{"formula": "CoPtFeMn", "sg": "P4mm, No. 99", "case": "(110) facet, 4.0 Å slab", "xc": "PET-OMat-S (machine-learned potential)", "surface energy σ [J m-2]": 1.90}
{"formula": "InGaAsSb", "sg": "Pmm2", "case": "(100) surface, 15.3 Å film", "xc": "PET-MAD-S 1.6 (machine-learned potential)", "surface energy σ [J m-2]": 0.48}